Simulation summary

We ran hybrid DFT (HSE06) on Y₂AgAuTi₄O₁₂ [Pm] (remark: doubtful: it includes the strain energy of another functional's geometry) and found that its energy of mixing from YAuTi2O6 and YAgTi2O6 in the Pmn21 structure is 7.086 meV/atom.